DFT results

Ti3TaPt2Al6 in #44
functional: r²SCAN
cell length a: 3.915 Å
lattice parameter b: 3.956 Å
length of lattice vector c: 24.18 Å

Mg5PdAl in #123
functional: LAK
average DOS within approximately ±0.4 eV of the Fermi level: 0.331 states/eV per atom

ZrMoO4 in #65
functional: HSE06
remark: doubtful: it includes the strain energy of another functional's geometry
heat of formation: -2.6 eV atom⁻¹

CuAsSe in Pnma, (100) surface, 11.6 Å film
functional: PBEsol
average DOS within approximately ±0.2 eV of the Fermi level: 0.086 states/eV per atom

Ta3WCr8 in #156
functional: r²SCAN
cell length a: 4.849 Å
length of lattice vector c: 7.947 Å

ordered Sn0.5Ge0.5Te(010) surface in #8, 8.6 Å film
functional: PBEsol
computed direct band gap: 0.491 eV

MgZr, (001)-oriented film, about 10 Å thick ({100} on the underlying cubic axes), with Ag for the outermost Mg
functional: r²SCAN
remark: doubtful
average DOS within approximately ±0.2 eV of the Fermi level: 0.451 states/eV per atom

CuO in #131, neutral O vacancy defect, under +1.5% of biaxial strain in the (001) plane, 32-atom cell
functional: PBEsol
average nearest-neighbor outward relaxation at the defect site: -0.137 Å
largest host-atom relaxation distance: 0.143 Å

Ba2Au3Cu in #69, neutral Au vacancy defect (site 1 of 2), 36-atom cell
functional: PBEsol
average DOS within approximately ±0.4 eV of the Fermi level: 0.415 states/eV per atom

LaCu2Zn4(101) surface in #139, 4.0 Å film
functional: HSEsol
computed bandgap: 0.0 eV

Mg2TaPt3(101) surface in #123, 11.1 Å film
functional: r²SCAN
average DOS within approximately ±0.2 eV of the Fermi level: 0.423 states/eV per atom

Ti3Pd3Ge2Si(10-10) surface in #189, 5.7 Å film
functional: AM05
E_vac − EF: 3.4 eV